First-principles data

rev-vdW-DF2 gives Ge2InSbTe5 in P3m1 (+3% uniaxial strain along [1-100]) (remark: doubtful) an electronic DOS in a window of about ±0.2 eV centered on the Fermi energy of 0.244 states/eV per atom.
PBEsol predicts that Mn₃GeC in No. 221 has an electronic DOS in a window of about ±0.2 eV centered on the Fermi energy of 0.644 states/eV per atom, a spin polarization ratio near the Fermi energy of -35.25 % and a max. atomic spin moment ms of 0.966 μ_B.
PBEsol predicts that CoFe in No. 221 has an electronic DOS in a window of about ±0.2 eV centered on the Fermi energy of 0.753 states/eV per atom, a Fermi velocity averaged over the Fermi surface of 3.319 10⁵ m/s, a spin polarization ratio near the Fermi energy of -64.65 %, a polycrystalline shear modulus in the Voigt-Reuss-Hill approximation of 98.91 GPa, a VRH Young's modulus of 257.5 GPa and a C11 of 291.7 GPa.
revPBE gives CoNiGe2 in P21 (on the lattice of CoPdGe2) an electronic DOS in a window of about ±0.2 eV centered on the Fermi energy of 0.546 states/eV per atom.
r2SCAN gives Zr₂V₃W₄Mo in No. 35 (under uniaxial strain of +3% in the [010] direction, other dimensions fixed) an electronic DOS in a window of about ±0.2 eV centered on the Fermi energy of 0.921 states/eV per atom, a strain-induced change in total energy of 12.84 meV atom⁻¹ and a σ (uniaxial, tension positive) of 8.679 GPa.
PBEsol predicts that ZrHg₃ in No. 221 has an electronic DOS in a window of about ±0.2 eV centered on the Fermi energy of 0.844 states/eV per atom and a Fermi velocity averaged over the Fermi surface of 3.831 10⁵ m/s.
PBE gives LaZn in Pm-3m an electronic DOS in a window of about ±0.2 eV centered on the Fermi energy of 1.070 states/eV per atom and a Fermi velocity averaged over the Fermi surface of 4.002 10⁵ m/s.
LDA gives TiPtS2Se2 in P3m1 (on the lattice of SnPtS2Se2) (remark: doubtful) an electronic DOS in a window of about ±0.2 eV centered on the Fermi energy of 0.250 states/eV per atom.
PBE+D3(BJ) predicts that AuBSe2 in P3m1 (-3% biaxial strain in the (0001) plane) has an electronic DOS in a window of about ±0.2 eV centered on the Fermi energy of 0.216 states/eV per atom, a strain-induced change in total energy of 26.10 meV atom⁻¹ and a mean in-plane stress σ∥ (positive = tensile) of -7.933 GPa.
r2SCAN+D4 gives Ga₂AlSb₃ in No. 12 an electronic DOS in a window of about ±0.2 eV centered on the Fermi energy of 0.331 states/eV per atom.
revTPSS predicts that SrCaVO₄ in No. 107 has an electronic DOS in a window of about ±0.2 eV centered on the Fermi energy of 0.300 states/eV per atom, a spin polarization ratio near the Fermi energy of 83.92 % and a max. atomic spin moment ms of 0.773 μ_B.
LDA predicts that NbSSe in No. 187 ([11̄00] axis strained uniaxially by +1.5%) (remark: doubtful: the differences between the cells may be largely numerical noise or rounding) has an electronic DOS in a window of about ±0.2 eV centered on the Fermi energy of 0.904 states/eV per atom.
PBE predicts that Ag₂PdSn in No. 6 (under uniaxial strain of +1.6% in the [100] direction, other dimensions fixed) has an electronic DOS in a window of about ±0.2 eV centered on the Fermi energy of 0.380 states/eV per atom, a strain-induced change in total energy of 1.403 meV atom⁻¹ and a σ (uniaxial, tension positive) of 1.476 GPa.
PBE gives NbAgSi₂ in No. 129 (constrained to the ZrAgSi₂ lattice) an electronic DOS in a window of about ±0.2 eV centered on the Fermi energy of 0.267 states/eV per atom.
r2SCAN gives CuAl₂ (copper dialuminide) in No. 139 (-1.2% (001) biaxial strain) an electronic DOS in a window of about ±0.2 eV centered on the Fermi energy of 0.331 states/eV per atom, a Fermi velocity averaged over the Fermi surface of 11.73 10⁵ m/s, a strain-induced change in total energy of 2.837 meV atom⁻¹ and a mean in-plane stress σ∥ (positive = tensile) of -2.747 GPa.
PBEsol gives ordered W₀.₅Mo₀.₅Co₃ in No. 187 (5 GPa) an electronic DOS in a window of about ±0.2 eV centered on the Fermi energy of 0.807 states/eV per atom, a spin polarization ratio near the Fermi energy of -3.19 % and a max. atomic spin moment ms of 0.275 μ_B.